Calculated properties

Within DFT-HSE06, a substitutional Re impurity at the Si site in 4H-silicon carbide (4H polytype, charge +1, spin 1, on the quasi-cubic site of Si, about C3v symmetry, nucleus: C with 3 Si at 1.90 to 1.91 Å and 1 Re at 1.99 Å, 1.99 Å from the atom with the most spin) is found to have a ¹³C hyperfine tensor eigenvalue with the smallest absolute value of -13.3 MHz, a principal ¹³C hyperfine coupling constant of intermediate magnitude of -13.3 MHz, an A(¹³C) principal value (largest in magnitude) of -16.3 MHz and a core-polarization contribution to the ¹³C isotropic hyperfine coupling constant of -0.23 MHz.
Within DFT-HSE06, Mg on C's site next to a vacancy of C in C [Fd-3m] (charge +1, spin 3/2, about C2h symmetry, nucleus: C with 4 C at 1.54 to 1.56 Å, 4.46 Å from the atom with the most spin, mean of 8 alike) (remark: a state with opposed spins is lower; the ground state is unsure) is found to have a ¹³C hyperfine tensor eigenvalue with the smallest absolute value of 4.47 MHz, a principal ¹³C hyperfine coupling constant of intermediate magnitude of 4.56 MHz, an A(¹³C) principal value (largest in magnitude) of 7.18 MHz and a core-polarization contribution to the ¹³C isotropic hyperfine coupling constant of -0.71 MHz.